According to r²SCAN+rVV10, a (010)-oriented surface of Rb₂MnTe₂ (rubidium manganese telluride) in Ibam, orthorhombic (top layer Rb, then Te) has an isotropic surface stress f (tensile positive) of 0.2 N/m.

At the r²SCAN level, the (011) surface of Ag2W2O7 in P-1 (ending in Ag over O) shows an isotropic surface stress f (tensile positive) of -0.3 N/m.

According to r²SCAN, a (110)-oriented surface of intermetallic TbCu₄Au in F4̄3m, cubic (top layer a half layer of Cu, then TbCu₂Au) has an isotropic surface stress f (tensile positive) of 1.3 N/m.

At the r²SCAN level, a (103)-oriented surface of tetragonal Ba₂Cu₃O₆Y (top layer O, then O and O) shows an isotropic surface stress f (tensile positive) of 0.8 N/m.

At the r²SCAN level, a (001)-oriented surface of palladium dioxide in P4₂/mnm, tetragonal (top layer a half layer of PdO₂, then PdO₂) shows an isotropic surface stress f (tensile positive) of 1.1 N/m.

At the r²SCAN level, a (001)-oriented surface of Co₃Al₂Si (cobalt aluminum silicide) in P4/mmm, tetragonal (top layer a half layer of Si, then Co) shows an isotropic surface stress f (tensile positive) of 2.0 N/m.

At the r²SCAN+rVV10 level, a (100)-oriented surface of Cs₄PbO₃ (cesium lead oxide) in P2₁, monoclinic (top layer Cs, then Cs and O) shows an isotropic surface stress f (tensile positive) of 0.0 N/m.

According to r²SCAN, the (10-12) surface of SrPdAs in P63/mmc (ending in PdAs over 2 Sr) has an isotropic surface stress f (tensile positive) of 0.4 N/m.